Calculated properties

According to PBEsol, CaPdSn₂ (Cmcm, orthorhombic) (at 2 gigapascals) has a density of states within about 0.2 eV of the Fermi level of 0.337 states/eV per atom.

According to r2SCAN, Co₂Rh₃V₃ (Immm, orthorhombic) (at 12 gigapascals) has a density of states within about 0.2 eV of the Fermi level of 0.871 states/eV per atom, a spin polarisation near the Fermi level of -6.27 % and a largest spin moment on one atom of 0.830 μB.

At the LDA level, La2Au3AlSn4 (P-4m2) shows a density of states within about 0.2 eV of the Fermi level of 0.275 states/eV per atom.

According to r²SCAN+rVV10, GeSSe₃W (Pm, monoclinic) (lattice fixed to that of SnWSSe₃) has a density of states within about 0.2 eV of the Fermi level of 0.196 states/eV per atom.

According to rVV10, Np₂Rh₂Sn (P4/mbm, tetragonal) has a density of states within about 0.2 eV of the Fermi level of 1.792 states/eV per atom, a spin polarisation near the Fermi level of 67.61 % and a largest spin moment on one atom of 3.224 μB.

At the HSEsol level, Mg3Pd4Cd2 (P-3m1) shows a density of states within about 0.2 eV of the Fermi level of 0.280 states/eV per atom.

At the SOGGA level, Co₂TaY₂ (Immm, orthorhombic) (biaxial ε∥ = -1.5%, (001) plane) shows a density of states within about 0.2 eV of the Fermi level of 0.920 states/eV per atom, an energy relative to the unstrained cell of 6.414 meV/atom and a mean in-plane stress, positive in tension of -3.658 GPa.

At the WC level, Al₄IrRh₃ (P4/mmm, tetragonal) (at 2.5 gigapascals) shows a density of states within about 0.2 eV of the Fermi level of 0.295 states/eV per atom.

At the WC level, PdTa₄ (I4/m, tetragonal) (at 7.5 gigapascals) shows a density of states within about 0.2 eV of the Fermi level of 0.880 states/eV per atom.

At the HSE06 level, AlNi₃Si₂ (P4/mmm, tetragonal) (at 2.5 gigapascals) shows a density of states within about 0.2 eV of the Fermi level of 0.165 states/eV per atom.

According to LDA, AlCa₂Pt₂ (Immm, orthorhombic) has a density of states within about 0.2 eV of the Fermi level of 0.418 states/eV per atom.

According to SOGGA11, W7Si (Fmmm) has a density of states within about 0.2 eV of the Fermi level of 0.480 states/eV per atom.

At the vdW-DF2 level, lead dioxide (Fm3̄m, cubic) (at 3 gigapascals) shows a density of states within about 0.2 eV of the Fermi level of 0.454 states/eV per atom and a mean Fermi velocity of 1.825 10⁵ m/s.

According to LDA, CuMgS₂ (P3m1, trigonal) has a density of states within about 0.2 eV of the Fermi level of 0.598 states/eV per atom, a mean Fermi velocity of 3.116 10⁵ m/s, a shear modulus (Hill average) of 7.37 GPa, a Young's modulus (Hill average) of 21.37 GPa, an elastic constant C11 of 89.61 GPa and an elastic constant C12 of 62.05 GPa.

At the PBEsol level, CdPt5Pd2 (I4/mmm) (+5.4% shear strain between [001] and [100]) shows a density of states within about 0.2 eV of the Fermi level of 1.140 states/eV per atom and a shear stress of 4.898 GPa.

At the PBEsol level, Al₂CoCu₂ (I4/mmm, tetragonal) shows a density of states within about 0.2 eV of the Fermi level of 0.345 states/eV per atom, a spin polarisation near the Fermi level of 9.58 % and a largest spin moment on one atom of 0.396 μB.